Compound	Symmetry	Functional	Electronic DOS at the Fermi energy [per eV per atom]
MgNi₃N	Pm3̄m, cubic	DFT-r2SCAN	0.58